{"compound": "BaTl3", "space_group": "Cmcm", "method": "r²SCAN", "DOS at EF with SOC [per eV per atom]": 0.48}